Simulation summary

| Formula | Symmetry | Case | Functional | Remark | Result | measured |
|---|---|---|---|---|---|---|
| InGaAl₂Sb₄ | I4̄2m, No. 121 | - | PET-OMat-S (machine-learned potential) | - | volume 31.6 Å^3/atom | - |
| ordered Sn₀.₅Ge₀.₅ (0001) surface | R3̄m, No. 166 | 7.1 Å layer with hydrogen surface passivation | PBE+D3(BJ) | doubtful: it includes the strain energy of another functional's geometry | E_surf with the bulk solid and H₂ molecules as reference states 0.580 J/m2 | - |
| ordered Ge₀.₇₅Sn₀.₂₅ (101̄0) surface | P3̄m1, No. 164 | 14.4 Å layer with hydrogen surface passivation | PBE+D3(BJ) | - | EA 4.12 eV | - |
| α-PbO2-type germanium dioxide | - | Si on the Ge site, substituted fraction x = 1/8 | DFT (PBE) | - | theoretical max. energy gap near E_F 2.116 eV; theoretical HOMO-LUMO gap 2.116 eV | undoped GeO2 (rutile, P42/mnm): band gap = 4.68 eV |